DFT results

At the HSE06 on r²SCAN geometries level, an In atom (with a share of the trapped electrons; neighbours O at 2.17, 2.23, 2.31 and 2.34 Å; nearest metal Ga at 2.76 Å; 1.94 Å from the defect) at an O vacancy holding one H (charge -1; as H on metal; the missing O was bonded to 1 In and 2 Ga; nearest metals Ga at 1.7 Å, Ga at 1.9 Å, In at 1.9 Å, In at 3.2 Å and In at 3.3 Å) in a-InGaO (In:Ga = 2:1) (remark: such values missed their lab check, which had only other elements; a learned potential made the glass; it may ionize in a larger cell; metals trap two of the electrons, and in HSE06 such forms are almost never as stable as charge +1; the sign means little, as η is near 1) shows an indium-115 quadrupolar coupling C_Q of -235 MHz and a ηQ of 0.92.